According to r2SCAN+SOC, ZnAl$_{2}$SnN$_{4}$ in I$\bar{4}$2m, No. 121 has an electron effective mass of 0.22 m_e.
According to GGA-PBEsol, Cs2Na3LiAsP in Pm has an electron effective mass of 0.12 m_e.
At the r²SCAN level, Y2ScInN4 in P4/mmm (remark: doubtful: the gap is so narrow that the bands may be inverted) shows an electron effective mass of 0.07 m_e.
According to GGA-PBEsol, YInSe$_{2}$ in R$\bar{3}$m, No. 166 (remark: doubtful) has an electron effective mass of 0.60 m_e.
According to WC, PbBiF$_{5}$ in C2/c, No. 15 has an electron effective mass of 0.53 m_e.
At the vdW-DF3-opt1 level, Ag$_{3}$NbS$_{2}$TeSe in Cm, No. 8 (remark: doubtful) shows an electron effective mass of 1.15 m_e.
At the GGA-PBEsol level, LiScRhSb in F$\bar{4}$3m, No. 216 shows an electron effective mass of 0.51 m_e.
According to r²SCAN, InGa2BAs4 in Pmm2 (remark: doubtful) has an electron effective mass of 0.06 m_e.
At the r²SCAN level, ordered CsNa$_{0.5}$Li$_{0.5}$ZnO$_{2}$ in Cm, No. 8 shows an electron effective mass of 0.34 m_e.
According to HSE, BaY2O4 in Fd-3m has an electron effective mass of 0.46 m_e.
According to WC, ordered LuTa$_{0.5}$Nb$_{0.5}$O$_{4}$ in P2, No. 3 has an electron effective mass of 4.14 m_e.
At the r²SCAN level, Al7As2Sb5 in R3m shows an electron effective mass of 0.14 m_e.
According to r²SCAN, MgPb3S3Se in R3m has an electron effective mass of 0.28 m_e.
At the GGA-PBEsol level, TaPtIn in F$\bar{4}$3m, No. 216 shows an electron effective mass of 0.21 m_e.
According to LDA, ordered Hg$_{0.5}$Zn$_{0.5}$S in Pmc2$_{1}$, No. 26 has an electron effective mass of 0.07 m_e.
At the BLYP level, RbKNaSb in P6$_{3}$mc, No. 186 shows an electron effective mass of 0.11 m_e.
According to GGA-PBEsol, YIn$_{2}$AlN$_{4}$ in Cmmm, No. 65 has an electron effective mass of 0.12 m_e.
At the r²SCAN level, LiTaRuGe in F$\bar{4}$3m, No. 216 shows an electron effective mass of 0.38 m_e.
At the TASK level, Sc$_{2}$ZnSnN$_{4}$ in Pm, No. 6 shows an electron effective mass of 0.24 m_e.
According to AM05, BaCa$_{2}$SrNb$_{2}$O$_{9}$ in P$\bar{3}$m1, No. 164 has an electron effective mass of 0.91 m_e.
At the r²SCAN level, In2Ga3PAs4 in R3m shows an electron effective mass of 0.04 m_e.
According to vdW-DF-cx, LiAgAl$_{2}$S$_{4}$ in I$\bar{4}$, No. 82 has an electron effective mass of 0.30 m_e.
At the r²SCAN level, BeCdSSe in Pmc21 shows an electron effective mass of 0.22 m_e.
At the GGA-PBEsol level, Na$_{2}$InPS$_{4}$ in I$\bar{4}$2m, No. 121 (remark: doubtful) shows an electron effective mass of 0.56 m_e.
At the vdW-DF-cx level, AgZn$_{2}$AlS$_{4}$ in I$\bar{4}$2m, No. 121 shows an electron effective mass of 0.19 m_e.
According to GGA-PBEsol, MgTiRhTl in F$\bar{4}$3m, No. 216 has an electron effective mass of 1.26 m_e.
According to EV93, KRbLaYTe$_{2}$S$_{2}$ in P2/m, No. 10 has an electron effective mass of 0.55 m_e.
According to GGA-PBEsol, ordered BaSe$_{2.5}$S$_{0.5}$ in C2, No. 5 has an electron effective mass of 0.54 m_e.
According to GLLB-SC, ordered Ba$_{0.5}$Sr$_{1.5}$TeBr$_{2}$ in Pm, No. 6 (remark: doubtful) has an electron effective mass of 0.63 m_e.
According to r²SCAN, NbPtTl in F$\bar{4}$3m, No. 216 has an electron effective mass of 0.19 m_e.
According to r2SCAN+rVV10, Ba$_{4}$Zr$_{3}$O$_{10}$ in I4/mmm, No. 139 has an electron effective mass of 0.54 m_e.
According to TM, lithium hexafluoroplumbate in P$\bar{3}$1m, No. 162 has an electron effective mass of 0.80 m_e.